Task: estimate the DFT-r2SCAN result for the Ta2C(100) surface (No. 58) (a half-occupied layer of C termination above 2 Ta).
Answer: WF 5.14 eV

Q: What does DFT-HSE06 give for interstitial Al in 2H-CuAlO2 (P63/mmc) (remark: further charges may be stable)?
A: The (+3/+1) CTL above the VBM is 1.20 eV, the (+3/+1) CTL below the CBM is 2.29 eV, the (+1/0) CTL above the VBM is 2.65 eV, the (+1/0) CTL below the CBM is 0.84 eV, the (0/−1) CTL above the VBM is 3.08 eV and the (0/−1) CTL below the CBM is 0.41 eV.